Simulation summary

Task: estimate the r2SCAN meta-GGA result for monoclinic Sr2ScTiO6 (C2/m).
Answer: J_s 0.091 T and spin polarization ratio at the Fermi level -98 %

Q: What does r2SCAN meta-GGA give for cubic SrPd3Rh4O12 (Im-3)?
A: The J_s is 0.11 T and the spin polarization ratio at the Fermi level is -69 %.

Q: What does r2SCAN meta-GGA give for RaEuZr2O6 (P4/mmm)?
A: The J_s is 0.55 T.

Task: estimate the r2SCAN meta-GGA result for Mn2CoInC (P4/mmm).
Answer: J_s 1.41 T and spin polarization ratio at the Fermi level -28 %

Q: What does r2SCAN+rVV10 give for hexagonal La6ZnBi2 (P-62m)?
A: The J_s is 0.23 T and the spin polarization ratio at the Fermi level is 67 %.

Q: What does r2SCAN meta-GGA give for BaSrPuN3 (C2/c)?
A: The J_s is 0.30 T.

Q: What does r2SCAN+rVV10 give for rhombohedral CrC3N3H6S6 (R-3)?
A: The J_s is 0.12 T.

Task: estimate the r2SCAN meta-GGA result for orthorhombic Ti3Nb3Al2 (Pmmm).
Answer: J_s 0.010 T and spin polarization ratio at the Fermi level -7 %

Q: What does r2SCAN meta-GGA give for orthorhombic CsCdZnF6 (Imma)?
A: The J_s is 0.076 T and the spin polarization ratio at the Fermi level is -99 %.

Task: estimate the r2SCAN+rVV10 result for triclinic PuC10O2N2H10Cl4 (P-1).
Answer: J_s 0.064 T

Task: estimate the r2SCAN meta-GGA result for FePd3Pt4 (C2/m).
Answer: J_s 0.58 T and spin polarization ratio at the Fermi level -44 %

Task: estimate the r2SCAN meta-GGA result for Rb2Na(CO3)2 (R-3m).
Answer: J_s 0.072 T and spin polarization ratio at the Fermi level -100 %

Task: estimate the r2SCAN meta-GGA result for orthorhombic La4CoCu3 (Pmm2).
Answer: J_s 0.021 T and spin polarization ratio at the Fermi level -3 %

Q: What does r2SCAN meta-GGA give for Ni8As (I4/mmm)?
A: The J_s is 0.49 T and the spin polarization ratio at the Fermi level is -55 %.

Task: estimate the r2SCAN meta-GGA result for Ni14ZnAl (Amm2).
Answer: J_s 0.57 T and spin polarization ratio at the Fermi level -67 %

Task: estimate the r2SCAN+rVV10 result for monoclinic CrVSe4 (P2/m).
Answer: J_s 0.32 T and spin polarization ratio at the Fermi level 67 %